Compound  Symmetry  Functional  V/N [Å3/atom]
NbMnPd<sub>6</sub>  P4/mmm  r2SCAN  15.1
Li<sub>2</sub>CuPdCl<sub>6</sub>  P1  r2SCAN  20.7
CuTi<sub>2</sub>Se<sub>4</sub>  C2/m  r2SCAN  19.6
Mn3Cr3Sb2O16  Cm  r2SCAN+U  11.1
Ca3Y4Te8  C2/m  r2SCAN+rVV10  31.7
Ca<sub>6</sub>Au<sub>5</sub>Bi  Cmmm  r2SCAN  24.7
Er<sub>3</sub>Ru<sub>4</sub>Si<sub>12</sub>  Cmce  r2SCAN  15.8
Y<sub>3</sub>Co<sub>2</sub>Ge<sub>3</sub>  Cmcm  r2SCAN  19.1
Pd<sub>3</sub>AgHg<sub>2</sub>  Cmmm  r2SCAN  17.0
DyRh5Si3  P6_3/m  r2SCAN  14.8
CrPt2Cu  P4/mmm  r2SCAN  14.0
Sr3AlO  Pm-3m  r2SCAN+rVV10  27.3
La<sub>2</sub>Mg<sub>12</sub>Ag<sub>7</sub>  P-6  r2SCAN  22.1
NiCu<sub>4</sub>Zn<sub>4</sub>  I4/mmm  r2SCAN  12.2
CuMgO2  Cmmm  r2SCAN+U  10.4
Au<sub>5</sub>Al  Cmmm  r2SCAN  17.0